Hf4NbMoC4N2 (C2) by HSE06 hybrid DFT => calculated band gap Eg 0.00 eV
Hf₃S₂SeTe₃ (P31m, #157), ultrathin sheet, 1 layer thick by sX-LDA => calculated band gap Eg 0.17 eV
Cu2SiSeTe2 (Cmc21), (010) surface, 7.0 Å film by WC => calculated band gap Eg 0.00 eV
InSn₂Zr (P4/mmm, #123), (110) surface, 10.9 Å thick film by r2SCAN meta-GGA => calculated band gap Eg 0.00 eV
NiV2S4 (C2/m), (001) surface, 5.2 Å film by HSE06 hybrid DFT => calculated band gap Eg 0.00 eV
O₃PtSr (R3̄, #148), (112̄0) surface, 11.1 Å thick film by HISS => calculated band gap Eg 3.02 eV
Cu3Al (P3m1) by HISS => calculated band gap Eg 0.00 eV
LaRuGe (P4/nmm) by HSE03 => calculated band gap Eg 0.00 eV